Calculations on intermetallic NbRh2CuAl8 (Cmmm) with PBE yield a formation energy of -0.3 eV per atom.
With PBE, we obtain for Hf2ZrCN2 (P-3m1) a formation energy of -1.5 eV per atom.
In experiments on WTe2 (Pmn21), the formation enthalpy is -38 kJ/mol (single crystal, 298.15 K, fluorine combustion calorimetry). Calculations on WTe2 (Pmn21) with MACE-MPA-0 (machine-learned potential) (remark: doubtful: it includes the strain energy of another functional's geometry) yield a formation energy of -0.1 eV per atom.
Calculations on Zr3SiO8 (R-3m) with SevenNet-0 (machine-learned potential) yield a formation energy of -2.9 eV per atom.